Simulation summary

reaction Hf(MeCp)2N* → Hf(MeCp)2* + N* on Hf/N-terminated HfN(100)
functional: optB88-vdW//rev-vdW-DF2
remark: this method puts whole depositions too far uphill; an adsorbate's ring lies on the surface, and has nearly left its metal
ΔE of reaction with adsorbates at infinite separation: 2.40 eV

the reaction CH2CCH* → CH2CC* + H* on Al-terminated Ni2Al3(10-11)
functional: rev-vdW-DF2
remark: not checked against measurements
ΔE of reaction with adsorbates at infinite separation: 0.50 eV

Al(CH3O)Cl* → Al(CH3O)* + Cl* on the Al-terminated D0₂₃ ZrAl3(110) surface
functional: RPBE//rev-vdW-DF2
remark: this method puts whole depositions too far uphill
ΔE of reaction with adsorbates at infinite separation: 0.55 eV

elementary step Al(CH3)2Cl2* → Al(CH3)2Cl* + Cl* on the Al/Cu-terminated θ-CuAl2(101) surface
functional: optB88-vdW//rev-vdW-DF2
remark: this method puts whole depositions too far uphill
ΔE of reaction with adsorbates at infinite separation: -0.31 eV

amorphous SiO2 containing one OH for every six silicon atoms (simulated as Si36O75H6), reaction Si-O + CH3OH → Si-OCH3 + H-O of one molecule with one Si-O bond, at one 1.64 Å bond picked as typical, with the attacked Si bonded to 4 O, and the leaving O to 2 Si at an angle of 132° to the bond
functional: r2SCAN on r2SCAN+rVV10 geometries
remark: the same calculation in r2SCAN+rVV10 missed its lab check on reaction energies; the glass is a bond-switching model; includes a lasting rearrangement of the glass
reaction energy ΔE referenced to the isolated molecule and the bare glass, negative if favorable: 1.06 eV

Al(CH3CH(CH2)CH3)(Cp)* decomposition to Al(Cp)* and CH3CH(CH2)CH3* on RuAl(110) (Al/Ru-terminated)
functional: rev-vdW-DF2
remark: this method puts whole depositions too far uphill; an adsorbate's ring lies on the surface, and has nearly left its metal
ΔE of reaction with adsorbates at infinite separation: 0.05 eV

the reaction N2H4* → NH2NH* + H* on Ir(111) precovered with 3.1 acac per nm², 1.61 nm² cell, acac: acetylacetonate
functional: rev-vdW-DF2
remark: not checked against measurements; the layer rearranges into a higher form than its reference, and a lower one may exist; the layer rearranges into a lower form than its reference; the layer has a lower arrangement that the search missed; the search may have missed a lower arrangement of the layer
ΔE of reaction with adsorbates at infinite separation: 0.40 eV

amorphous phase of Zn2SiO4, reaction Zn-O + HF → Zn-F + H-O of one molecule with one Zn-O bond, lowest found in a search over such bonds
functional: r2SCAN on r2SCAN+rVV10 geometries
remark: the same calculation in r2SCAN+rVV10 missed its lab check on reaction energies; a learned potential made the glass; the search is unsure in glasses with a metal; the attacked bond doesn't fully break
reaction energy ΔE referenced to the isolated molecule and the bare glass, negative if favorable: -1.58 eV

reaction Ru(acac)2(CO)2* + H* → Ru(acac)(CO)2* + Hacac* on Ru(10-15), Hacac: acetylacetone (enol), acac: acetylacetonate
functional: rev-vdW-DF2
remark: this method puts whole depositions too far uphill
ΔE of reaction with adsorbates at infinite separation: -1.97 eV

the reaction Al(hfac)Cl* → Al(hfac)* + Cl* on Al/Cu-terminated η2-CuAl(001) (axes b < c < a), hfac: hexafluoroacetylacetonate
functional: optB88-vdW//rev-vdW-DF2
remark: this method puts whole depositions too far uphill
ΔE of reaction with adsorbates at infinite separation: 0.50 eV

HCHO* → CH2* + O* on Rh(111) precovered with 3.0 PF3/nm², 1.01 nm² cell
functional: RPBE//rev-vdW-DF2
remark: not checked against measurements
ΔE of reaction with adsorbates at infinite separation: -0.12 eV

(101) face of α-cristobalite SiO2 carrying 4.9 NH2 per nm², etch step (*O)3Si(NH2) + HCl(g) → (*O)3SiCl + NH3(g) (HCl replacing NH2), 1.63 nm² cell
functional: rev-vdW-DF2//r2SCAN+rVV10
remark: not checked against measurements; the surface is metastable, as it has a lower form
E(separated products) − E(separated reactants): -0.19 eV
reaction energy from separated reactants to separated products at the most favorable site found: -0.29 eV
relative energy of the adsorbed product state (separated reactants = 0): -0.49 eV
energy required to desorb the volatile reaction product: 0.30 eV

loss of one H atom from adsorbed CH2N to the surface, forming HCN* and H*, on Al-terminated NiAl(100)
functional: optB88-vdW//rev-vdW-DF2
remark: not checked against measurements
ΔE of reaction with adsorbates at infinite separation: -0.27 eV

CH3CH2OH(ads) → CH3CHOH(ads) + H(ads) on Mo(110) at a PhEt precoverage of 1.7 nm⁻², 1.75 nm² cell, PhEt: ethylbenzene
functional: RPBE//rev-vdW-DF2
remark: not checked against measurements; the search may have missed a lower arrangement of the layer
ΔE of reaction with adsorbates at infinite separation: 0.08 eV

five-coordinate site of α-AlF3(01-12), ligand transfer F* + GeCl4 → Cl* + GeFCl3, which hands Cl to a top Al atom (originally bonded to 5 F), 1.92 nm² cell
functional: RPBE//r2SCAN+rVV10
remark: not checked against measurements; the ligand ends on another atom
ΔE_rxn from the most strongly bound state found to the separated products: 0.34 eV

the reaction HCOOH* → COOH* + H* on Pt(111)
functional: r2SCAN+rVV10//rev-vdW-DF2
remark: not checked against measurements
ΔE of reaction with adsorbates at infinite separation: -0.68 eV